Crystal  Case  Method  Remark  Result
zircon-type HfSiO4  boron-on-silicon substitution neighboring a nitrogen-on-oxygen substitution (B_Si–N_O), charge +3, spin 1/2, about C1 symmetry, nucleus: O with 1 N at 1.17 Å and 2 Hf at 2.43 to 2.59 Å, 1.17 Å from the atom with the most spin  DFT-HSE06  -  isotropic hyperfine interaction with the oxygen-17 nucleus -11.4 MHz; ¹⁷O anisotropic HFCC A_aniso (A∥ = A_iso + 2A_aniso) -45.2 MHz; ¹⁷O quadrupole coupling constant 7.49 MHz; quadrupole asymmetry parameter 0.09; ∫(ρ↑ − ρ↓) dV over the atom's Voronoi cell 0.223 electrons; l = 0 projected spin population in the atom's PAW sphere 0.002 electrons
gas-phase proton-transfer reaction MoO(CH3O)Cl3 + CH3OH → MoO(CH3O)2Cl2 + HCl  -  r2SCAN-D4//ωB97X-D3(BJ)  the same calculation in ωB97M-V missed its lab check on activation energies  enthalpy of the singlet transition state relative to the separated reactants at 298 K -14.8 kJ/mol
Ga diffusion along the Σ7 (21-30)[0001] symmetric tilt grain boundary in hcp Ru  -  RPBE  the same calculation in r2SCAN missed its lab check; may depend on the cell's width  migration energy of the Ga–vacancy pair on Ru sites along [0001] 1.78 eV; Em of the Ga interstitial/interstitialcy along [0001] 0.95 eV; Em of the Ga interstitial/interstitialcy along [4-510] 3.04 eV
ZnO  boron-on-oxygen substitution (B_O), charge state +3, B relaxed off-center, resembling an interstitial–vacancy pair  DFT-r2SCAN  -  on-site force constant of B along the softest direction 13.1 eV/Å²; B self-force constant in the principal direction of intermediate stiffness 35.4 eV/Å²; on-site spring constant k_max of boron in the direction of greatest stiffness 47.0 eV/Å²
Ge(100)-(2×1):H,OH with one of each on every dimer and all OH along the same edge of the row  surface O atom (bonded to Ge, and to Si of the adsorbate; level with the adsorbate-free surface's top heavy atom) beside the adsorbed product of the step O-H* + Si2Cl6 → O-Si(SiCl3)Cl2* + HCl (SiCl3 = trichlorosilyl), at a coverage of 0.78/nm²  PBEsol ΔSCF on r2SCAN+rVV10 geometries  its lab check passed, but had no case like this; the product may have lower forms  O 1s BE (vs. E_vac of the adsorbate-free surface, one-point calibration to experiment) 536.09 eV
amorphous oxide of In and Zn in the atomic ratio 1:2  Zn atom (neighbours O at 1.97, 2.00, 2.16 and 2.17 Å; H at 1.76 Å; nearest metal Zn at 2.66 Å; 1.76 Å from the defect) at an O vacancy holding one H (charge -1; as H on metal; the missing O was bonded to 2 In and 2 Zn; nearest metals Zn at 1.9 Å, In at 1.9 Å, Zn at 2.4 Å, In at 2.6 Å and Zn at 3.0 Å)  DFT-r2SCAN  such values missed their lab check; a learned potential made the glass; it may ionize in a larger cell; metals trap two of the electrons, and in HSE06 such forms are almost never as stable as charge +1; the sign means little, as η is near 1  zinc-67 quadrupolar coupling C_Q 15.2 MHz; η (EFG) 0.98
heavily Si-doped GaAlAs2 (P-4m2) with 3.12% substitution on the Al sublattice (3.4×10²⁰ cm⁻³)  ordered alloy, periodic dopants in charge state q = 0, undoped lattice parameters from r2SCAN, w/o SOC  LAK on r2SCAN geometries  the same calculation in HSE06 missed its lab check  Burstein–Moss shift ΔEBM (undoped host, rigid bands, same electron concentration) 0.184 eV; m*e,opt of the undoped host in the RBA at matched carrier density 0.311 m0; unscreened free-carrier plasma energy from rigid filling of the undoped host's conduction bands to the same electron concentration 1.23 eV
amorphous indium gallium zinc oxide with an atomic ratio of In:Ga:Zn = 1:1:2  O atom (bonded to 1 In, 1 Ga and 1 Zn; 3.13 Å from the defect) at interstitial H (charge -1; as H on metal; nearest metals Zn at 1.6 Å, In at 1.9 Å, Ga at 2.5 Å, Ga at 3.0 Å and Ga at 3.4 Å)  DFT-r2SCAN  such values missed their lab check; a learned potential made the glass; usually not the lowest form at this charge; includes a lasting rearrangement of the glass  C_Q(¹⁷O) 5.07 MHz; η (EFG) 0.82
gaseous Ir(dmae)2  name: bis(2-dimethylaminoethoxo)iridium  G0W0@ωB97X-D3(BJ)//ωB97X-D3(BJ)  not checked against measurements  ionization energy of occupied level 13, counted from the highest, degenerate levels grouped 12.6 eV; ionization energy of occupied level 14, counted from the highest, degenerate levels grouped 12.9 eV; ionization energy of occupied level 15, counted from the highest, degenerate levels grouped 13.2 eV; ionization energy of occupied level 16, counted from the highest, degenerate levels grouped 13.3 eV; ionization energy of occupied level 17, counted from the highest, degenerate levels grouped 13.7 eV; ionization energy of occupied level 18, counted from the highest, degenerate levels grouped 14.1 eV
monolayer MoS2, with one top S in 16 missing  reaction ZnEt2 → ZnEt* + Et* (dissociative adsorption), surface supercell of 1.40 nm²  HSE06-D3(BJ)//r2SCAN+rVV10  r2SCAN+rVV10 missed its lab check on barriers  barrier height referenced to the adsorbed state 0.90 eV; apparent barrier referenced to separated reactants 0.07 eV; maximum uphill energy along the reaction pathway, from any state to any later one 0.90 eV
aqueous conversion of [MoO3(C7H4O3)(H2O)]²⁻ (octahedral, singlet, ligand bound by 1 carboxyl O and 1 phenolic O) to [MoO3(C7H4O3)]²⁻ (trigonal bipyramidal, singlet, ligand bound by 1 carboxyl O and 1 phenolic O)  balanced by liquid water; ligand, in any protonation state: salicylate  ωB97M-V/SMD//B3LYP-D4 with 12 explicit outer waters and a learned potential's vibrations  not checked against measurements; unsure by about 10 kJ/mol  Gibbs energy change under standard-state conditions at 25 °C 21.0 kJ/mol
the reaction CH2CNCH* → CH2CN* + CH* on Co/Si-terminated CoSi2(110)  -  harmonic transition-state theory on r2SCAN+rVV10//rev-vdW-DF2  the same calculation in rev-vdW-DF2 missed its lab check on barriers  log10 of the rate constant of the forward reaction in s⁻¹ at 200 °C 0.4; log10 of the rate constant of the forward reaction in s⁻¹ at 300 °C 2.6; log10 of the rate constant of the forward reaction in s⁻¹ at 400 °C 4.2; log10 of the reverse rate coefficient in s⁻¹ per surface site at 300 °C, for unit coverages of the reacting species 2.3